First-principles data

Crystal; Space group; Case; Theory; Remark; Result; experiment
tetragonal KSrZrNbO6; P42/mmc, tetragonal; -; MACE-MPA-0 (machine-learned potential); -; volume 14.1 Å³ per atom; -
orthorhombic CrMnO4; Cmmm, orthorhombic; -2.25% strain applied along the [100] axis; DFT (r2SCAN); -; net magnetic moment 0.17 μB per atom; unstrained Mn0.5Cr0.5O2 (alloy, orthorhombically distorted rutile, CaCl2 type, Pnnm): saturation moment per atom = 0.107 μB
orthorhombic AuNiCd2Pb2; F222, orthorhombic; -; SevenNet-l3i5 (machine-learned potential); -; lowest optical phonon at the zone centre (negative if imaginary) 29.52 cm⁻¹; -
GeCrTe3; -; sheet, +0.8% biaxial strain in its plane; DFT (PBEsol); -; electron affinity 4.69 eV; -
tetragonal Nb2Ti3N5; I4/mmm, tetragonal; +3% strain applied along the [100] axis; DFT (r2SCAN); -; "density of states within about 0.2 eV of the Fermi level 0.453 states/eV per atom; energy relative to the unstrained cell 11.04 meV/atom; uniaxial stress, positive in tension 11.34 GPa"; -
monoclinic MgInS2I; P2/m, monoclinic; -; DFT (PBEsol); -; mean electron effective mass 0.18 electron masses; -
tetragonal LaScGaN3; I4mm, tetragonal; -; DFT (PBEsol); -; formation energy -1.05 eV per atom; -
tetragonal Cu2HgSnO4; I-42m, tetragonal; -; DFT (PBE); -; "density of states within about 0.2 eV of the Fermi level 0.607 states/eV per atom; spin polarisation near the Fermi level -19.71 %; largest spin moment on one atom 0.058 μB"; -
Co5Pd; R32; -3% uniaxial strain along [1-100], other dimensions held; EAM (force field); -; "energy relative to the unstrained cell 9.472 meV/atom; uniaxial stress, positive in tension -8.951 GPa"; -
tetragonal In2Te5; I4/m, tetragonal; -; PW91; without LO-TO splitting; highest zone-center phonon frequency 188 cm⁻¹; -
cementite-type Ni3C; -; -; DFT (PBE); -; density of states within about 0.4 eV of the Fermi level 0.593 states/eV per atom; -
rhombohedral GaBP2; R3m, rhombohedral; constrained to the InBP2 lattice; SCAN; -; theoretical smallest direct gap 1.006 eV; -
orthorhombic Fe4Co3Ni; Pmm2, orthorhombic; +2% (010) biaxial strain; DFT (PBEsol); -; net magnetic moment 1.92 μB per atom; -
zinc-blende AlP; F-43m; -4.5% uniaxial strain along [110]; HSEsol; -; theoretical band gap 1.75 eV; unstrained AlP (F-43m): band gap = 2.45 eV (300 K)
CdBr2; -; freestanding sheet; TPSS; doubtful; hole mass (harmonic mean over directions) 1.624 m_e; -
NiTi2P2O10; P21/c; -; DFT (r2SCAN); -; net magnetic moment 0.13 μB per atom; -
orthorhombic La4FeCuO8; Cmmm, orthorhombic; -1.6% (010) biaxial strain; PET-OMat-S (machine-learned potential); -; volume 14.5 Å³ per atom; -
monoclinic W2Mo2S7Se; Pm, monoclinic; -; GFN1-xTB (tight binding); doubtful: it relaxed to a cell whose proportions differ from the given one's by over 8%; bulk modulus 57 GPa; -
rhombohedral CdCo2B2O7; R3c, rhombohedral; -; PBE+U; -; formation energy -1.89 eV per atom; -
AlB3N4; Imm2; -; rVV10; -; theoretical band gap 2.57 eV; -
trigonal Cu3Fe3SSe5; P3m1, trigonal; +1% (0001) biaxial strain; rev-vdW-DF2; -; strain normal to the (0001) plane -0.975 %; -
cubic NiAg; Pm-3m, cubic; -; TPSS; doubtful; "density of states within about 0.2 eV of the Fermi level 1.144 states/eV per atom; spin polarisation near the Fermi level -67.24 %"; -
FePt2Ni; Cmmm; +1% biaxial strain in the (001) plane; CHGNet 0.3.0 (machine-learned potential); -; volume 13.6 Å³ per atom; -
rhombohedral Li2Fe3NbO8; R-3m, rhombohedral; -; revTPSS; not the ground state; "density of states within about 0.4 eV of the Fermi level 0.247 states/eV per atom; spin polarisation near the Fermi level 0.75 %; largest spin moment on one atom 3.985 μB"; -
orthorhombic Co3NiSi8; Cmmm, orthorhombic; +0.5% (001) biaxial strain; PET-MAD-S 1.6 (machine-learned potential); -; volume 12.6 Å³ per atom; -
W3TaGeSi7; Cm; -; DFT (r2SCAN); -; "density 9.984 g/cm³; mean distance to the nearest neighbour 2.615 Å; lattice constant a 8.560 Å; lattice constant b 3.234 Å; lattice constant c 12.58 Å; β of the conventional cell 106.9 °"; -
rhombohedral InAlPAs; R3m, rhombohedral; -1.5% (0001) biaxial strain; DFT (r2SCAN); -; mean electron effective mass 0.32 electron masses; -
rhombohedral Y2ScInN4; R3m, rhombohedral; -1.5% (0001) biaxial strain; PET-MAD-S 1.6 (machine-learned potential); -; "energy relative to the unstrained cell 7.404 meV/atom; mean in-plane stress, positive in tension -6.063 GPa"; -
orthorhombic RuPtPdNi; Pmmm, orthorhombic; constrained to the FePtPdNi lattice; DFT (r2SCAN); -; net magnetic moment 0.70 μB per atom; -
rhombohedral MnZnO3; R32, rhombohedral; -1.5% (0001) biaxial strain; DFT (PBEsol); -; "lattice constant a 4.924 Å; lattice constant c 13.44 Å; density 5.942 g/cm³; mean distance to the nearest neighbour 1.901 Å; shortest distance from Zn to its first shell of neighbours 1.961 Å; longest distance from Zn to its first shell of neighbours 2.192 Å"; -
CrNbN2; R-3m; -; PET-OMat-S (machine-learned potential); -; bulk modulus 288 GPa; -
YScAl2O6; P-3m1; +2.4% biaxial strain in the (10-10) plane; DFT (PBEsol); -; "energy relative to the unstrained cell 11.27 meV/atom; mean in-plane stress, positive in tension 6.874 GPa"; -